Simulation summary

Q: What does r²SCAN give for MgCdZn2O4 (space group I-42m)?
A: The heat of formation is -1.80 eV/atom.

Task: estimate the MACE-MPA-0+D3(BJ) (machine-learned potential) result for LiNO3 (space group R-3c).
Answer: heat of formation -1.21 eV/atom
Experiment gives it a formation enthalpy of -483.1 kJ/mol (298 K).

Q: What does MS0 give for CsBe4As3 (space group P4/mmm)?
A: The heat of formation is -0.30 eV/atom.

Task: estimate the r2SCAN+D3(BJ)+SOC result for CuHg2GaS4 (space group I-42m).
Answer: heat of formation -0.51 eV/atom